First-principles data

CSiTaV (space group R3m), +2.25% biaxial strain in the (0001) plane by MS2 -> electronic density of states near the Fermi level (within about 0.2 eV) 0.823 states/eV per atom, average Fermi velocity 3.709 10⁵ m/s